Al3MoRu2 (P4/mmm); r²SCAN+rVV10; D(E) averaged from about 0.2 eV below to about 0.2 eV above E_F: 0.503 states/eV per atom
NbW2Pt2Al4 (C222, #21), at 2 GPa; r2SCAN (remark: doubtful: the average over energy may be far from the value at the Fermi level itself, and can even change the other way); D(E) averaged from about 0.2 eV below to about 0.2 eV above E_F: 0.634 states/eV per atom
Ta2Cr3 (I4/mmm); WC; D(E) averaged from about 0.2 eV below to about 0.2 eV above E_F: 0.705 states/eV per atom
MoReSe4, two-dimensional structure, +1% uniaxial strain along a shortest lattice vector, other dimensions held; PBEsol; D(E) averaged from about 0.2 eV below to about 0.2 eV above E_F: 0.455 states/eV per atom; ΔE vs. the undeformed cell: 0.943 meV per atom; σ_2D (uniaxial, tensile positive): 0.973 N/m
Ta2Cr3Fe (R-3m); LDA; D(E) averaged from about 0.2 eV below to about 0.2 eV above E_F: 1.559 states/eV per atom; largest on-site spin moment: 0.000 μB
Ti3C (Cmcm, #63); r²SCAN+rVV10; D(E) averaged from about 0.2 eV below to about 0.2 eV above E_F: 0.829 states/eV per atom
BiTe (Fm-3m), -0.75% biaxial strain in the (001) plane; r²SCAN+D3(BJ); D(E) averaged from about 0.2 eV below to about 0.2 eV above E_F: 0.738 states/eV per atom; average electron speed at the Fermi level: 12.42 10⁵ m/s; ΔE vs. the undeformed cell: 1.507 meV per atom; average in-plane stress (tensile positive): -1.044 GPa
Lu2ScO2 (I4/mmm, #139); r2SCAN; D(E) averaged from about 0.2 eV below to about 0.2 eV above E_F: 0.711 states/eV per atom; shear modulus (VRH average): 31.82 GPa; E_Hill: 80.97 GPa; C11: 125.3 GPa; C12: 51.58 GPa; C13: 25.27 GPa